Computed values

Positive charge carriers (holes) in rhombohedral As4Ga4HgS in R3m was studied in r2SCAN + spin-orbit coupling (remark: The undoped crystal's own electrons and holes change the coefficient by 10 μV/K or more up to 10¹⁸ per cm³ at 900 K, and the second set's often at heavier doping and lower temperature too. Those values hang on the gap, and on giving electrons and holes the same relaxation time. r2SCAN usually makes a gap too narrow. HSE06 gives these bands a gap of 1.01 eV), where its Seebeck coefficient α for a doping density of 1e+18/cm³ at 900 K equals 266 μV K⁻¹, its Seebeck coefficient α for a doping density of 1e+19/cm³ at 900 K equals 391 μV K⁻¹, its Seebeck coefficient α for a doping density of 1e+20/cm³ at 900 K equals 221 μV K⁻¹ and its Seebeck coefficient α for a doping density of 1e+21/cm³ at 900 K equals 101 μV K⁻¹. Holes in BaAsS3 in P21/c was studied in r2SCAN + spin-orbit coupling, where its Seebeck coefficient α for a doping density of 1e+18/cm³ at 900 K equals 775 μV K⁻¹, its Seebeck coefficient α for a doping density of 1e+19/cm³ at 900 K equals 577 μV K⁻¹, its Seebeck coefficient α for a doping density of 1e+20/cm³ at 900 K equals 378 μV K⁻¹ and its Seebeck coefficient α for a doping density of 1e+21/cm³ at 900 K equals 177 μV K⁻¹. Within r2SCAN + spin-orbit coupling, holes in ZrTi2Ni9 in R-3m (remark: The undoped crystal's own electrons and holes change the coefficient by 10 μV/K or more up to 10²¹ per cm³ at 300 K, up to 10²¹ at 600 K and up to 10²¹ at 900 K, and the second set's often at heavier doping and lower temperature too. Those values, of which some even have their sign reversed, hang on the overlap, and on giving electrons and holes the same relaxation time. HSE06 gives these bands no gap) is found to have a Seebeck coefficient α for a doping density of 1e+18/cm³ at 900 K of 8 μV K⁻¹, a Seebeck coefficient α for a doping density of 1e+19/cm³ at 900 K of 8 μV K⁻¹, a Seebeck coefficient α for a doping density of 1e+20/cm³ at 900 K of 9 μV K⁻¹ and a Seebeck coefficient α for a doping density of 1e+21/cm³ at 900 K of 20 μV K⁻¹. Within HSE06 + spin-orbit coupling, conduction electrons in triclinic TlC3H2Se in P-1 is found to have a Seebeck coefficient α for a doping density of 1e+18/cm³ at 900 K of -672 μV K⁻¹, a Seebeck coefficient α for a doping density of 1e+19/cm³ at 900 K of -474 μV K⁻¹, a Seebeck coefficient α for a doping density of 1e+20/cm³ at 900 K of -286 μV K⁻¹ and a Seebeck coefficient α for a doping density of 1e+21/cm³ at 900 K of -124 μV K⁻¹. Conduction electrons in cubic F6NaSb in Fm-3m was studied in r2SCAN + spin-orbit coupling, where its Seebeck coefficient α for a doping density of 1e+18/cm³ at 900 K equals -622 μV K⁻¹, its Seebeck coefficient α for a doping density of 1e+19/cm³ at 900 K equals -424 μV K⁻¹, its Seebeck coefficient α for a doping density of 1e+20/cm³ at 900 K equals -232 μV K⁻¹ and its Seebeck coefficient α for a doping density of 1e+21/cm³ at 900 K equals -78 μV K⁻¹. Positive charge carriers (holes) in rhombohedral Ba3O8P2 in R-3m was studied in HSE06 + spin-orbit coupling, where its Seebeck coefficient α for a doping density of 1e+18/cm³ at 900 K equals 832 μV K⁻¹, its Seebeck coefficient α for a doping density of 1e+19/cm³ at 900 K equals 634 μV K⁻¹, its Seebeck coefficient α for a doping density of 1e+20/cm³ at 900 K equals 436 μV K⁻¹ and its Seebeck coefficient α for a doping density of 1e+21/cm³ at 900 K equals 240 μV K⁻¹. Positive charge carriers (holes) in monoclinic Al2As4CaSr2 in C2/m was studied in r2SCAN + spin-orbit coupling (remark: The undoped crystal's own electrons and holes change the coefficient by 10 μV/K or more up to 10¹⁸ per cm³ at 600 K and up to 10¹⁹ at 900 K, and the second set's often at heavier doping and lower temperature too. Those values, of which some even have their sign reversed, hang on the gap, and on giving electrons and holes the same relaxation time. r2SCAN usually makes a gap too narrow. HSE06 gives these bands a gap of 0.78 eV), where its Seebeck coefficient α for a doping density of 1e+18/cm³ at 900 K equals -68 μV K⁻¹, its Seebeck coefficient α for a doping density of 1e+19/cm³ at 900 K equals 325 μV K⁻¹, its Seebeck coefficient α for a doping density of 1e+20/cm³ at 900 K equals 270 μV K⁻¹ and its Seebeck coefficient α for a doping density of 1e+21/cm³ at 900 K equals 101 μV K⁻¹. Within r2SCAN + spin-orbit coupling, holes in WN2 in Fd-3m (remark: The undoped crystal's own electrons and holes change the coefficient by 10 μV/K or more up to 10¹⁸ per cm³ at 900 K, and the second set's often at heavier doping and lower temperature too. Those values hang on the gap, and on giving electrons and holes the same relaxation time. r2SCAN usually makes a gap too narrow. HSE06 gives these bands a gap of 1.36 eV) is found to have a Seebeck coefficient α for a doping density of 1e+18/cm³ at 900 K of 372 μV K⁻¹, a Seebeck coefficient α for a doping density of 1e+19/cm³ at 900 K of 522 μV K⁻¹, a Seebeck coefficient α for a doping density of 1e+20/cm³ at 900 K of 330 μV K⁻¹ and a Seebeck coefficient α for a doping density of 1e+21/cm³ at 900 K of 136 μV K⁻¹. Within r2SCAN + spin-orbit coupling, electrons in HgCd3Te4 in P-43m (remark: The undoped crystal's own electrons and holes change the coefficient by 10 μV/K or more up to 10¹⁸ per cm³ at 900 K, and the second set's often at heavier doping and lower temperature too. Those values hang on the gap, and on giving electrons and holes the same relaxation time. r2SCAN usually makes a gap too narrow. HSE06 gives these bands a gap of 0.82 eV) is found to have a Seebeck coefficient α for a doping density of 1e+18/cm³ at 900 K of -244 μV K⁻¹ and a Seebeck coefficient α for a doping density of 1e+19/cm³ at 900 K of -144 μV K⁻¹. Positive charge carriers (holes) in monoclinic AuCl4Rb in C2/c was studied in r2SCAN + spin-orbit coupling (remark: The holes are so heavy that they may hop rather than move in bands, which the calculation assumes), where its Seebeck coefficient α for a doping density of 1e+18/cm³ at 900 K equals 835 μV K⁻¹, its Seebeck coefficient α for a doping density of 1e+19/cm³ at 900 K equals 637 μV K⁻¹, its Seebeck coefficient α for a doping density of 1e+20/cm³ at 900 K equals 438 μV K⁻¹ and its Seebeck coefficient α for a doping density of 1e+21/cm³ at 900 K equals 240 μV K⁻¹. Within HSE06 + spin-orbit coupling, holes in KSrNb2O6F in Immm is found to have a Seebeck coefficient α for a doping density of 1e+18/cm³ at 900 K of 714 μV K⁻¹, a Seebeck coefficient α for a doping density of 1e+19/cm³ at 900 K of 515 μV K⁻¹, a Seebeck coefficient α for a doping density of 1e+20/cm³ at 900 K of 318 μV K⁻¹ and a Seebeck coefficient α for a doping density of 1e+21/cm³ at 900 K of 129 μV K⁻¹. Positive charge carriers (holes) in tetragonal Cu2MgSe4Sn in P-42m was studied in r2SCAN + spin-orbit coupling (remark: The undoped crystal's own electrons and holes change the coefficient by 10 μV/K or more up to 10²⁰ per cm³ at 300 K, up to 10²¹ at 600 K and up to 10²¹ at 900 K, and the second set's often at heavier doping and lower temperature too. Those values, of which some even have their sign reversed, hang on the overlap, and on giving electrons and holes the same relaxation time. r2SCAN can close a real gap. HSE06 gives these bands a gap of 0.40 eV), where its Seebeck coefficient α for a doping density of 1e+18/cm³ at 900 K equals -10 μV K⁻¹, its Seebeck coefficient α for a doping density of 1e+19/cm³ at 900 K equals -6 μV K⁻¹, its Seebeck coefficient α for a doping density of 1e+20/cm³ at 900 K equals 40 μV K⁻¹ and its Seebeck coefficient α for a doping density of 1e+21/cm³ at 900 K equals 144 μV K⁻¹. Within r2SCAN + spin-orbit coupling, conduction electrons in rhombohedral Ga2S3 in R-3m (remark: The undoped crystal's own electrons and holes change the coefficient by 10 μV/K or more up to 10¹⁸ per cm³ at 600 K and up to 10¹⁹ at 900 K, and the second set's often at heavier doping and lower temperature too. Those values hang on the gap, and on giving electrons and holes the same relaxation time. r2SCAN usually makes a gap too narrow. HSE06 gives these bands a gap of 1.01 eV) is found to have a Seebeck coefficient α for a doping density of 1e+18/cm³ at 900 K of -184 μV K⁻¹, a Seebeck coefficient α for a doping density of 1e+19/cm³ at 900 K of -255 μV K⁻¹, a Seebeck coefficient α for a doping density of 1e+20/cm³ at 900 K of -197 μV K⁻¹ and a Seebeck coefficient α for a doping density of 1e+21/cm³ at 900 K of -72 μV K⁻¹. Positive charge carriers (holes) in rhombohedral HfNb3O6 in R-3 was studied in r2SCAN + spin-orbit coupling (remark: The undoped crystal's own electrons and holes change the coefficient by 10 μV/K or more up to 10¹⁸ per cm³ at 900 K, and the second set's often at heavier doping and lower temperature too. Those values hang on the gap, and on giving electrons and holes the same relaxation time. r2SCAN usually makes a gap too narrow. HSE06 gives these bands a gap of 2.00 eV), where its Seebeck coefficient α for a doping density of 1e+18/cm³ at 900 K equals 637 μV K⁻¹, its Seebeck coefficient α for a doping density of 1e+19/cm³ at 900 K equals 545 μV K⁻¹, its Seebeck coefficient α for a doping density of 1e+20/cm³ at 900 K equals 349 μV K⁻¹ and its Seebeck coefficient α for a doping density of 1e+21/cm³ at 900 K equals 153 μV K⁻¹. Within HSE06 + spin-orbit coupling, conduction electrons in tetragonal AlNi2SbTi2 in I-42d is found to have a Seebeck coefficient α for a doping density of 1e+18/cm³ at 900 K of -331 μV K⁻¹, a Seebeck coefficient α for a doping density of 1e+19/cm³ at 900 K of -432 μV K⁻¹, a Seebeck coefficient α for a doping density of 1e+20/cm³ at 900 K of -303 μV K⁻¹ and a Seebeck coefficient α for a doping density of 1e+21/cm³ at 900 K of -129 μV K⁻¹. Positive charge carriers (holes) in tetragonal CrCu2S4 in I-42m was studied in HSE06 + spin-orbit coupling, where its Seebeck coefficient α for a doping density of 1e+18/cm³ at 900 K equals 657 μV K⁻¹, its Seebeck coefficient α for a doping density of 1e+19/cm³ at 900 K equals 519 μV K⁻¹, its Seebeck coefficient α for a doping density of 1e+20/cm³ at 900 K equals 323 μV K⁻¹ and its Seebeck coefficient α for a doping density of 1e+21/cm³ at 900 K equals 144 μV K⁻¹.